{"compound": "amorphous InGaZnO4 with 6.9 OH groups/nm²", "system": "Sn atom (in C8H25N4Sn; bonded to 4 N, and to O of the surface) of reacted Sn(NMe2)4 (turned into C8H25N4Sn (with H from the slab, on Ga and O)), coverage 0.86 per nm²", "method": "r2SCAN ΔSCF on r2SCAN+rVV10 geometries", "remark": "not checked against measurements; one small patch, and a learned potential made the glass; the surface is metastable, as it has a lower form; other products may be lower", "core-level Sn 3d5/2 binding-energy shift (relative to Sn bonded to 4 N in gaseous Sn(NMe2)4) [eV]": 0.45, "initial-state part of the Sn 3d5/2 shift (relative to Sn bonded to 4 N in gaseous Sn(NMe2)4) [eV]": 1.30, "final-state (screening) part of the Sn 3d5/2 shift (relative to Sn bonded to 4 N in gaseous Sn(NMe2)4) [eV]": -0.85}
{"compound": "amorphous SiO2 with 4.1 OH groups/nm²", "system": "Sn atom (in a molecule with no bond to the surface; bonded to 4 N) of intact adsorbed Sn(NMe2)4, coverage 0.69 per nm²", "method": "PBEsol ΔSCF on r2SCAN+rVV10 geometries", "remark": "not checked against measurements; one small patch, and a learned potential made the glass; the surface is metastable, as it has a lower form; at best metastable, as a reacted form is lower", "core-level Sn 3d5/2 binding-energy shift (relative to Sn bonded to 4 N in gaseous Sn(NMe2)4) [eV]": 0.87}
{"compound": "bare (001) surface of C54-TiSi2", "system": "Sn atom (in C2H6NSn; bonded to N, and to Si of the surface) of reacted Sn(NMe2)4 (split into C2H6NSn (on Si and Ti), 2 × C2H6N (on Ti) and C2H6N (on Si)), coverage 0.64 per nm²", "method": "PBEsol ΔSCF on r2SCAN+rVV10 geometries", "remark": "not checked against measurements; the thin slab distorts; the surface is metastable, as it has a lower form; other products may be lower", "core-level Sn 3d5/2 binding-energy shift (relative to Sn bonded to 4 N in gaseous Sn(NMe2)4, after adding the adsorbate-free surface's work function) [eV]": -2.09}
{"compound": "a-Si3N4 with 4.3 NH2/nm² and 4.3 NH/nm²", "system": "Sn atom (bonded to 4 N, and to N of the surface) of intact adsorbed Sn(NMe2)4, coverage 0.86 per nm²", "method": "PBEsol ΔSCF on r2SCAN+rVV10 geometries", "remark": "not checked against measurements; one small patch, and a learned potential made the glass; the surface is metastable, as it has a lower form; partly dissociated, with a bond stretched by over 18%; a bond of the surface opens; less sure, as electrons probably drifted into a level that the hole pulls down", "core-level Sn 3d5/2 binding-energy shift (relative to Sn bonded to 4 N in gaseous Sn(NMe2)4) [eV]": -0.61}